PBEsol gives YHf5N6 (C2/m) an incompressibility of 264 GPa.
MACE-MPA-0 (machine-learned potential) gives GaCuNiRh (F-43m, #216) an incompressibility of 177 GPa.
r2SCAN gives PbMg4Ba4Ge3 (I4mm, #107) an incompressibility of 34 GPa.
MACE-MPA-0 (machine-learned potential) gives CrMn2Co (P4/mmm) an incompressibility of 148 GPa.
PBEsol gives WHf3C4 (C2/m, #12) an incompressibility of 285 GPa.
PBEsol predicts that Rh2Sc3 (P-3m1, #164) has an incompressibility of 111 GPa.
PET-OMat-S (machine-learned potential) predicts that LaZnAsN (R3m) has an incompressibility of 66 GPa.
SevenNet-l3i5 (machine-learned potential) predicts that Ti3Mo5 (C2/m) has an incompressibility of 198 GPa.
GAM gives Sn2ZnHgSb4 (I-4, #82) an incompressibility of 31 GPa.
MACE-MPA-0 (machine-learned potential) predicts that In3Au2Mg3Ge (Cm, #8) has an incompressibility of 49 GPa.
PET-MAD-S 1.6 (machine-learned potential) predicts that AlS (Pnnm, #58) has an incompressibility of 38 GPa.
PET-MAD-S 1.6 (machine-learned potential) predicts that SnAuCa4N2 (Amm2, #38) has an incompressibility of 53 GPa.
MACE-MPA-0 (machine-learned potential) gives Y8RuCu2 (C2/m) an incompressibility of 63 GPa.
r2SCAN gives TaZrSr2O6 (Fm-3m, #225) an incompressibility of 181 GPa.
PBEsol predicts that CoPt2Ni2 (R3m) has an incompressibility of 248 GPa.
PBEsol predicts that LaYBi (P4/nmm) has an incompressibility of 56 GPa.
PET-MAD-S 1.6 (machine-learned potential) predicts that Cd6ZnMg3S2Te8 (P1, #1) has an incompressibility of 41 GPa.
MACE-MPA-0 (machine-learned potential) gives AlCr3Zn2Se8 (R-3m, #166) an incompressibility of 69 GPa.
PBEsol predicts that ScGeTaO6 (P42nm) has an incompressibility of 215 GPa.
PBEsol predicts that Ir3Co3Cr2 (Fmmm, #69) (remark: doubtful) has an incompressibility of 249 GPa.
optPBE-vdW predicts that Mo2Nb (I4/mmm, #139) has an incompressibility of 228 GPa.
Stillinger-Weber (force field) predicts that Zn5Se2Te3 (Imm2, #44) has an incompressibility of 69 GPa.
PBEsol predicts that MoW4Nb5 (P4/mmm, #123) has an incompressibility of 246 GPa.
PBEsol gives SnGeTe3 (Ima2, #46) an incompressibility of 30 GPa.